Computed values

(Mg, Hf)-codoped w-Al0.67Sc0.33N with Mg on 8.33% and Hf on 8.33% of cation sites, fully relaxed, single Al24Sc16Hf4Mg4N48 SQS, single domain by DFT-HSE06 (remark: not checked against measurements) -> elastic modulus C11 286 GPa, elastic modulus C12 152 GPa, elastic modulus C13 136 GPa, elastic modulus C33 140 GPa, elastic modulus C44 108 GPa
(Mg, Si)-codoped w-AlN with Mg on 12.5% and Si on 12.5% of cation sites, fully relaxed, single Al36Mg6Si6N48 SQS, single domain by DFT-PBEsol (remark: not checked against measurements) -> elastic modulus C11 352 GPa, elastic modulus C12 130 GPa, elastic modulus C13 104 GPa, elastic modulus C33 325 GPa, elastic modulus C44 104 GPa
HfO2, polar orthorhombic Pca21 structure, O sublattice 1.56% vacant with no charge compensation, (111) thin film biaxially strained by +2%, Hf32O63 simulation cell, single-domain state, x_1 along the long axis, x_3 along P measured from fluorite by DFT (LDA) (remark: not checked against measurements) -> elastic modulus C11 370 GPa, elastic modulus C22 394 GPa, elastic modulus C33 380 GPa, elastic modulus C23 124 GPa, elastic modulus C13 108 GPa, elastic modulus C12 139 GPa
HfO2, polar orthorhombic phase (Pca21), biaxially strained (-3%) (001) film, monodomain state, direction 1 the long axis and direction 3 the polar axis, with P measured from fluorite by DFT (LDA) (remark: not checked against measurements) -> elastic modulus C11 521 GPa, elastic modulus C22 426 GPa, elastic modulus C33 459 GPa, elastic modulus C23 175 GPa, elastic modulus C13 173 GPa, elastic modulus C12 244 GPa
cation-codoped polar orthorhombic ZrO2 containing La (6.25% of cation sites) and Nb (6.25% of cation sites), coherently strained (001) film, -2% biaxial, disorder represented by one Zr28La2Nb2O64 quasirandom cell, single ferroelectric domain, 1-axis long, 3-axis parallel to the fluorite-referenced polarization by DFT-r2SCAN (remark: not checked against measurements) -> elastic modulus C11 396 GPa, elastic modulus C22 384 GPa, elastic modulus C33 388 GPa, elastic modulus C23 147 GPa, elastic modulus C13 130 GPa, elastic modulus C12 176 GPa
HfO2, polar orthorhombic Pca21 structure, O sublattice 4.69% vacant with no charge compensation, zero stress, Hf32O61 supercell, single domain, axis 1 ∥ long axis, axis 3 ∥ P (fluorite reference) by DFT-PBEsol (remark: not checked against measurements) -> elastic modulus C11 382 GPa, elastic modulus C22 373 GPa, elastic modulus C33 338 GPa, elastic modulus C23 119 GPa, elastic modulus C13 113 GPa, elastic modulus C12 149 GPa
(Zn, Ge)-codoped w-GaN with Zn on 16.7% and Ge on 16.7% of cation sites, fully relaxed, single Ga32Zn8Ge8N48 SQS, single domain by DFT-HSE06 (remark: not checked against measurements) -> elastic modulus C11 345 GPa, elastic modulus C12 127 GPa, elastic modulus C13 94 GPa, elastic modulus C33 377 GPa, elastic modulus C44 94 GPa
wurtzite-type Zn0.67Mg0.33O containing 8.33 at.% substitutional selenium on an anion basis, fully relaxed, single Zn32Mg16O44Se4 SQS, single domain by DFT (LDA) (remark: not checked against measurements) -> elastic modulus C11 195 GPa, elastic modulus C12 114 GPa, elastic modulus C13 103 GPa, elastic modulus C33 196 GPa, elastic modulus C44 40 GPa
B-doped wurtzite GaN with B on 4.17% of cation sites, fully relaxed, single Ga46B2N48 SQS, single domain by DFT-HSE06 (remark: not checked against measurements) -> elastic modulus C11 377 GPa, elastic modulus C12 135 GPa, elastic modulus C13 99 GPa, elastic modulus C33 412 GPa, elastic modulus C44 104 GPa
La-doped polar orthorhombic ZrO2 (Pca2₁) with La on 6.25% of cation sites and charge-compensating vacancies on 1.56% of O sites, coherently strained (001) film, -2% biaxial, disorder represented by one Zr30La2O63 quasirandom cell, single ferroelectric domain, 1-axis long, 3-axis parallel to the fluorite-referenced polarization by DFT (LDA) (remark: not checked against measurements) -> elastic modulus C11 410 GPa, elastic modulus C22 357 GPa, elastic modulus C33 388 GPa, elastic modulus C23 142 GPa, elastic modulus C13 148 GPa, elastic modulus C12 186 GPa
ZrO2, polar orthorhombic phase (Pca21), stress-free, single domain, axis 1 the long one and 3 along the polarization as counted from fluorite by DFT (LDA) (remark: not checked against measurements) -> elastic modulus C11 405 GPa, elastic modulus C22 394 GPa, elastic modulus C33 373 GPa, elastic modulus C23 133 GPa, elastic modulus C13 129 GPa, elastic modulus C12 167 GPa
Er-doped polar orthorhombic ZrO2 (Pca2₁) with Er on 6.25% of cation sites and charge-compensating vacancies on 1.56% of O sites, coherently strained (111) film, -2% biaxial, disorder represented by one Zr30Er2O63 quasirandom cell, single ferroelectric domain, 1-axis long, 3-axis parallel to the fluorite-referenced polarization by r²SCAN+rVV10 (remark: not checked against measurements) -> elastic modulus C11 399 GPa, elastic modulus C22 387 GPa, elastic modulus C33 375 GPa, elastic modulus C23 133 GPa, elastic modulus C13 137 GPa, elastic modulus C12 175 GPa
polar orthorhombic (Pca21) HfO2 with Ca on 6.25% of the cation sites and compensating vacancies on 3.12% of the O sites, stress-free, one quasi-random Hf30Ca2O62 cell, single domain, axis 1 the long one and 3 along the polarization as counted from fluorite by DFT (LDA) (remark: not checked against measurements) -> elastic modulus C11 388 GPa, elastic modulus C22 382 GPa, elastic modulus C33 384 GPa, elastic modulus C23 134 GPa, elastic modulus C13 133 GPa, elastic modulus C12 162 GPa
Ti-alloyed polar Pca2₁ ZrO2 with Ti on 12.5% of cation sites, coherently strained (001) film, -2% biaxial, disorder represented by one Zr28Ti4O64 quasirandom cell, single ferroelectric domain, 1-axis long, 3-axis parallel to the fluorite-referenced polarization by r²SCAN+rVV10 (remark: not checked against measurements) -> elastic modulus C11 419 GPa, elastic modulus C22 382 GPa, elastic modulus C33 394 GPa, elastic modulus C23 140 GPa, elastic modulus C13 120 GPa, elastic modulus C12 179 GPa
polar orthorhombic (Pca21) Hf0.5Zr0.5O2 with Se on 3.12% of the anion sites, zero stress, single Hf16Zr16O62Se2 SQS, single domain, axis 1 ∥ long axis, axis 3 ∥ P (fluorite reference) by DFT-r2SCAN (remark: not checked against measurements) -> elastic modulus C11 352 GPa, elastic modulus C22 345 GPa, elastic modulus C33 342 GPa, elastic modulus C23 122 GPa, elastic modulus C13 103 GPa, elastic modulus C12 153 GPa
wurtzite GaN with Be on 8.33% of the cation sites and O on 8.33% of the anion sites, stress-free, one quasi-random Ga44Be4N44O4 cell, single domain by DFT-HSE06 (remark: not checked against measurements) -> elastic modulus C11 307 GPa, elastic modulus C12 98 GPa, elastic modulus C13 78 GPa, elastic modulus C33 387 GPa, elastic modulus C44 95 GPa
wurtzite GaN with Zn on 12.5% of the cation sites and Sn on 12.5% of the cation sites, stress-free, one quasi-random Ga36Zn6Sn6N48 cell, single domain by r²SCAN+rVV10 (remark: not checked against measurements) -> elastic modulus C11 327 GPa, elastic modulus C12 131 GPa, elastic modulus C13 98 GPa, elastic modulus C33 351 GPa, elastic modulus C44 84 GPa
(Mg, Hf)-codoped w-GaN with Mg on 8.33% and Hf on 8.33% of cation sites, fully relaxed, single Ga40Mg4Hf4N48 SQS, single domain by DFT-HSE06 (remark: not checked against measurements) -> elastic modulus C11 327 GPa, elastic modulus C12 133 GPa, elastic modulus C13 105 GPa, elastic modulus C33 321 GPa, elastic modulus C44 90 GPa
wurtzite AlN with Gd on 33.3% of the cation sites, (0001) film at 0% biaxial strain, one quasi-random Al32Gd16N48 cell, single domain by DFT (LDA) (remark: not checked against measurements) -> elastic modulus C11 245 GPa, elastic modulus C12 132 GPa, elastic modulus C13 124 GPa, elastic modulus C33 230 GPa, elastic modulus C44 66 GPa
gadolinium- and titanium-doped Pca2_1 ZrO2 with the two dopants on 12.5% and 6.25% of the cation sites respectively and 3.12% of the O sites vacant for charge compensation, zero stress, single Zr26Gd4Ti2O62 SQS, single domain, axis 1 ∥ long axis, axis 3 ∥ P (fluorite reference) by DFT-PBEsol (remark: not checked against measurements; the polar phase is strongly distorted) -> elastic modulus C11 329 GPa, elastic modulus C22 364 GPa, elastic modulus C33 358 GPa, elastic modulus C23 125 GPa, elastic modulus C13 106 GPa, elastic modulus C12 136 GPa
Hf0.5Zr0.5O2, polar orthorhombic phase (Pca21), coherently strained (101) film, -3% biaxial, disorder represented by one Hf16Zr16O64 quasirandom cell, single ferroelectric domain, 1-axis long, 3-axis parallel to the fluorite-referenced polarization by r²SCAN+rVV10 (remark: not checked against measurements) -> elastic modulus C11 449 GPa, elastic modulus C22 384 GPa, elastic modulus C33 389 GPa, elastic modulus C23 138 GPa, elastic modulus C13 139 GPa, elastic modulus C12 200 GPa
w-AlN with Mg at 12.5% of the metal sites and charge-balancing vacancies at 4.17% of the N sites, fully relaxed, single Al42Mg6N46 SQS, single domain by DFT-HSE06 (remark: not checked against measurements) -> elastic modulus C11 337 GPa, elastic modulus C12 128 GPa, elastic modulus C13 104 GPa, elastic modulus C33 298 GPa, elastic modulus C44 102 GPa
(Zn, Mo)-codoped w-AlN with Zn on 6.25% and Mo on 2.08% of cation sites, fully relaxed, single Al44Zn3MoN48 SQS, single domain by DFT-r2SCAN (remark: not checked against measurements) -> elastic modulus C11 386 GPa, elastic modulus C12 137 GPa, elastic modulus C13 105 GPa, elastic modulus C33 350 GPa, elastic modulus C44 113 GPa
Pca2₁ ZrO2 with 6.25% La on cation sites and 3.12% H on anion sites, zero stress, single Zr30La2O62H2 SQS, single domain, axis 1 ∥ long axis, axis 3 ∥ P (fluorite reference) by DFT-HSE06 (remark: not checked against measurements) -> elastic modulus C11 318 GPa, elastic modulus C22 376 GPa, elastic modulus C33 369 GPa, elastic modulus C23 126 GPa, elastic modulus C13 93 GPa, elastic modulus C12 125 GPa
polar orthorhombic (Pca21) ZrO2 with Sr on 6.25% of the cation sites and compensating vacancies on 3.12% of the O sites, stress-free, one quasi-random Zr30Sr2O62 cell, single domain, axis 1 the long one and 3 along the polarization as counted from fluorite by DFT-PBEsol (remark: not checked against measurements) -> elastic modulus C11 327 GPa, elastic modulus C22 327 GPa, elastic modulus C33 332 GPa, elastic modulus C23 112 GPa, elastic modulus C13 108 GPa, elastic modulus C12 132 GPa
cation-codoped polar orthorhombic HfO2 containing Y (6.25% of cation sites) and Nb (6.25% of cation sites), coherently strained (001) film, +2% biaxial, disorder represented by one Hf28Y2Nb2O64 quasirandom cell, single ferroelectric domain, 1-axis long, 3-axis parallel to the fluorite-referenced polarization by DFT (LDA) (remark: not checked against measurements) -> elastic modulus C11 309 GPa, elastic modulus C22 381 GPa, elastic modulus C33 354 GPa, elastic modulus C23 117 GPa, elastic modulus C13 93 GPa, elastic modulus C12 103 GPa
cation-deficient wurtzite ZnO with 6.25% of cation sites vacant to compensate In on 12.5% of cation sites, fully relaxed, single Zn39In6O48 SQS, single domain by DFT (LDA) (remark: not checked against measurements; the gap is narrow, which makes responses unsure) -> elastic modulus C11 175 GPa, elastic modulus C12 110 GPa, elastic modulus C13 91 GPa, elastic modulus C33 163 GPa, elastic modulus C44 34 GPa
yttrium- and scandium-doped Pca2_1 HfO2 with the two dopants on 6.25% and 6.25% of the cation sites respectively and 3.12% of the O sites vacant for charge compensation, zero stress, single Hf28Y2Sc2O62 SQS, single domain, axis 1 ∥ long axis, axis 3 ∥ P (fluorite reference) by DFT-HSE06 (remark: not checked against measurements) -> elastic modulus C11 354 GPa, elastic modulus C22 390 GPa, elastic modulus C33 399 GPa, elastic modulus C23 129 GPa, elastic modulus C13 108 GPa, elastic modulus C12 138 GPa
polar orthorhombic (Pca21) HfO2 with Ba on 6.25% of the cation sites and Mo on 6.25% of the cation sites, stress-free, one quasi-random Hf28Ba2Mo2O64 cell, single domain, axis 1 the long one and 3 along the polarization as counted from fluorite by r²SCAN+rVV10 (remark: not checked against measurements) -> elastic modulus C11 250 GPa, elastic modulus C22 343 GPa, elastic modulus C33 341 GPa, elastic modulus C23 120 GPa, elastic modulus C13 75 GPa, elastic modulus C12 103 GPa
w-AlN with Be at 18.8% of the metal sites and charge-balancing vacancies at 6.25% of the N sites, fully relaxed, single Al39Be9N45 SQS, single domain by DFT-PBEsol (remark: not checked against measurements) -> elastic modulus C11 321 GPa, elastic modulus C12 122 GPa, elastic modulus C13 101 GPa, elastic modulus C33 299 GPa, elastic modulus C44 96 GPa
Cr-doped wurtzite AlN with Cr on 4.17% of cation sites, fully relaxed, single Al46Cr2N48 SQS, single domain by r²SCAN+rVV10 (remark: not checked against measurements) -> elastic modulus C11 375 GPa, elastic modulus C12 165 GPa, elastic modulus C13 114 GPa, elastic modulus C33 358 GPa, elastic modulus C44 119 GPa
polar orthorhombic (Pca21) ZrO2 with Ce on 12.5% of the cation sites, (001) film at +2% biaxial strain, one quasi-random Zr28Ce4O64 cell, single domain, axis 1 the long one and 3 along the polarization as counted from fluorite by DFT-PBEsol (remark: not checked against measurements) -> elastic modulus C11 233 GPa, elastic modulus C22 337 GPa, elastic modulus C33 322 GPa, elastic modulus C23 113 GPa, elastic modulus C13 78 GPa, elastic modulus C12 78 GPa